Simulation summary

compound	space group	case	method	remark	result
wurtzite GaN	-	Ca_{Ga}-P_{N} complex, charge +1, C1 symmetry, local vibrational mode: the 2nd highest of 3, in a phonon gap	RPBE at r²SCAN's lattice	its lab check passed, but had no case like this	harmonic frequency ω 437 cm⁻¹
β-Si3N4(0001) with 6.0 NH2 and 6.0 NH per nm²	-	band of the rock of CH3 bonded to N (mixed with the antisymmetric Hf-N stretch of N bonded to two C and Hf; the 3rd highest in wavenumber of 3 such; 2 modes per cell) at the reacting site after the step N-H* + Hf(NMe2)4 → N-Hf(NMe2)3* + HNMe2, 1.5 nm² cell	rev-vdW-DF2	such values missed their lab check in r2SCAN+rVV10; the product may have lower forms	intensity-weighted mean harmonic frequency 504 cm⁻¹
α-quartz SiO2	-	C_{O}-C_{Si} complex, charge +2, C1 symmetry, local vibrational mode: the 3rd highest of 4	DFT-r2SCAN	its lab check passed, but had no case like this	harmonic frequency ω 1455 cm⁻¹; harmonic wavenumber for ¹²C → ¹³C isotopic substitution at both C sites of the defect 1425 cm⁻¹
2H-WS2	P63/mmc	C_{S}-H_{i} complex, 2H polytype, at the measured lattice, charge -1, C3v symmetry, local vibrational mode: the highest of 4, mainly a stretch of C-H	DFT-PBEsol	-	harmonic frequency ω 3006 cm⁻¹
α-Al2O3	R-3c	F on O's site next to interstitial H, charge 0, C1 symmetry, local vibrational mode: the 2nd highest of 3	HSE06 at r²SCAN's lattice	-	harmonic frequency calculated in the 80-atom host supercell with one k-point 1360 cm⁻¹
gaseous AlI2⁺	-	singlet, cation of: aluminium diiodide	ωB97X-D3(BJ)	-	harmonic frequency 1 of 4 (lowest to highest) 101 cm⁻¹; harmonic frequency 2 of 4 (lowest to highest) 103 cm⁻¹; harmonic frequency 3 of 4 (lowest to highest) 191 cm⁻¹; harmonic frequency 4 of 4 (lowest to highest) 610 cm⁻¹
4H-SiC	-	C_{i}-O_{i} complex, 4H polytype, charge +2, Cs symmetry, local vibrational mode: the 3rd highest of 6 found about its light atoms	HSE06 at r²SCAN's lattice	further local modes may be missing	harmonic frequency ω 1087 cm⁻¹
Si-I	-	Ga_{Si}-C_{i} complex, charge -1, Cs symmetry, local vibrational mode: the highest of 3	PBEsol at r²SCAN's lattice	-	harmonic frequency calculated in the 64-atom host supercell with one k-point 1060 cm⁻¹
gaseous IrHCl	-	name: chlorohydridoiridium	ωB97X-D3(BJ)	-	harmonic frequency 1 of 3 (lowest to highest) 410 cm⁻¹; harmonic frequency 2 of 3 (lowest to highest) 511 cm⁻¹; harmonic frequency 3 of 3 (lowest to highest) 2418 cm⁻¹
Ge(100)-(2×1), with one H on each dimer atom	-	band of the rock of CH3 bonded to N (mixed with the antisymmetric deformation of CH3 bonded to N; the highest in wavenumber of 3 such; 3 modes per cell) at the reacting site after the step Ge-H* + Hf(NMe2)4 → Ge-Hf(NMe2)3* + HNMe2, 1.3 nm² cell	DFT-PBEsol	the product may have lower forms	intensity-weighted mean harmonic frequency 1244 cm⁻¹
bixbyite In2O3	Ia-3	N_{i} center, charge 0, C1 symmetry, local vibrational mode: the 3rd highest of 3, in a phonon gap	HSE06 at r²SCAN's lattice	its lab check passed, but had no case like this	harmonic frequency ω 274 cm⁻¹
hydroxylated monoclinic HfO2(001), with 7.6 bridging OH per nm²	-	band of the O-H stretch of hydrogen-bonded OH bonded to two Hf (2 modes per cell) at the reacting site before the step O-H* + SiMe3(NMe2) → O-SiMe3* + HNMe2, 1.1 nm² cell	r²SCAN+rVV10	such values missed their lab check in r2SCAN+rVV10	intensity-weighted mean harmonic frequency 3442 cm⁻¹; vibrational wavenumber in the harmonic approximation with hydrogen exchanged for deuterium 2506 cm⁻¹
indium gallium zinc oxide (InGaZnO4)	P2/m	Si_{Ga}-V_{Ga} complex, Ga and Zn ordered in rows, charge -2, C1 symmetry, local vibrational mode: the 2nd highest of 4	PBEsol at r²SCAN's lattice	its lab check passed, but had no case like this	harmonic frequency ω 823 cm⁻¹
β-Ga2O3	C2/m	O_{i} center, charge 0, at a 3-fold site of O, C1 symmetry, local vibrational mode: the only one, mainly a stretch of O-O	PBEsol at r²SCAN's lattice	its lab check passed, but had no case like this	harmonic frequency ω 994 cm⁻¹
NH2/H-terminated AlN(10-10) (one NH2 on each surface Al, one H on each surface N)	-	band of the bend of NH bonded to three Al (the higher in wavenumber of 2 such; 2 modes per cell) at the reacting site before the step N-H* + HfCl4 → N-HfCl3* + HCl, cell area 0.9 nm²	rev-vdW-DF2	-	intensity-weighted mean harmonic frequency 992 cm⁻¹
HfSiO4	I41/amd	H_{i} center, charge +1, C1 symmetry, local vibrational mode: the 3rd highest of 4, a bend or wag of H across its bond to O, in a phonon gap	DFT-r2SCAN	its lab check passed, but had no case like this	harmonic frequency ω 817 cm⁻¹; harmonic frequency ω with an O atom 1.00 Å away from the defect's H labeled as ¹⁸O instead of ¹⁶O 812 cm⁻¹